| crystal | space group | method | remark | result |
|---|---|---|---|---|
| Y3InTe | P21/m | r2SCAN+rVV10 | - | Drude plasma frequency 2.13 eV; root mean square (RMS) electron velocity on the Fermi surface 3.06 ×10⁵ m/s; resistivity–mean free path product (ρλ) 35.1 ×10⁻¹⁶ Ω m²; ωp,min 1.51 eV; ħω_p (max) 2.53 eV; product of resistivity and electron mean free path along the most favourable axis 24.8 ×10⁻¹⁶ Ω m² |
| Nb₄VW₃ | Pmmm | r2SCAN | - | avg. Bader vol. (Nb) 15.2 Å^3; avg. Bader vol. (V) 13.2 Å^3; avg. Bader vol. (W) 19.9 Å^3 |
| MgRuNbO₆ | P4₂nm | r2SCAN shifted to the HSE06 gap | - | calculated onset energy in excess of the band gap Eg 0.10 eV; direct-transition absorption onset at α = 10 × 10⁴ cm⁻¹ 2.64 eV; direct optical absorption coefficient α at λ = 589 nm 0.00 per μm; ideal solar cell efficiency η (thickness L = 0.5 μm, direct absorption) 12.4 % |
| Cs₄Pa₃US₁₂ | Im3̄m | r2SCAN+rVV10 | - | energy above the convex hull 0.0 meV per atom; cohesive energy per atom 5.13 eV per atom; mass per unit volume 5.28 g cm⁻³; spin-orbit-corrected formation energy per atom -1.813 eV per atom |
| Sr₂RhPdSn₄ | Amm2 | r2SCAN | metallic, and in good metals electrons carry most of the heat | B/G 2.21; longitudinal elastic wave velocity (vl) 3.62 km/s; transverse wave speed cT 1.92 km/s; average acoustic velocity 2.15 km/s; Debye temperature (ΘD) 219 K; amorphous limit of the lattice thermal conductivity 0.49 W/(m·K) |
| ScMg₂Zr₄ | Cmmm | r2SCAN | - | Sc 3d partial density of states at the Fermi level per eV per Sc atom 1.15; Zr 4d partial density of states at the Fermi level per eV per Zr atom 0.82 |
| Nb₂Ru₅SnB₂ | P4/mbm | r2SCAN | - | number of electrons in occupied 5p states per Sn atom 2.6; Sn 5p-band center vs. EF (occupied states) -4.23 eV; number of electrons in occupied 2p states per B atom 2.4; B 2p-band center vs. EF (occupied states) -4.46 eV |
| ordered Hg₀.₅Cd₀.₅Te | P3m1 | r2SCAN+rVV10 | - | number of electrons in occupied 5p states per Te atom 5.0; band center ε_5p − E_VBM of occupied Te states -2.25 eV |
| C₁₈H₉N₅ | P1̄ | HSE06 | - | calculated VBM–CBM gap 2.22 eV |
| HgAuAsS₃ | Cc | r2SCAN+rVV10 | - | arsenic electric field gradient (Vzz) -19.2 ×10²¹ V/m²; arsenic electric field gradient (EFG) asymmetry parameter 0.09; absolute value of the nuclear quadrupole coupling constant of arsenic 144 MHz; highest ν_NQR(As) 72.2 MHz |
| FrCu₂BrCl₂ | P2₁/m | r2SCAN+rVV10 | - | ΔE(VB1–VB2) 0.00 eV |
| BaZnBe₂(BO₃)₂F₂ | P3̄ | r2SCAN | - | linear pressure coefficient of Eg 82.1 meV/GPa; calculated change in band gap per unit volumetric strain -7.39 eV; calculated change in the smallest direct energy gap per unit volumetric strain -6.74 eV; B 90.0 GPa |